ZrSiO4 [I41/amd], Ca on Si's site | r²SCAN with HSE06 band edges + a polaron self-interaction correction | zero phonon line (electron capture at charge -1): 4.11 eV | relaxation energy (electron capture at charge -1): 1.62 eV | mean phonon energy (electron capture at charge -1): 77 meV | lower bound on the Huang Rhys factor (electron capture at charge -1): 21.0 | classical barrier to nonradiative capture (electron capture at charge -1): 0.95 eV | emission width at 300 K (electron capture at charge -1): 0.88 eV